DFT results

(101̄0) surface of AlN with one NH₂ group bound to each outermost aluminum atom and one hydrogen atom to each outermost nitrogen atom, In atom (bonded to 3 C, and to N of the surface) of intact adsorbed InMe3, areal coverage of 1.08 per square nanometer by r2SCAN+rVV10 -> smallest bonded In–C distance 2.18 Å, d_max(In–C) 2.20 Å, d(In–N_surf) 2.38 Å, Δz above the uppermost heavy atom of the adsorbate-free surface 2.1 Å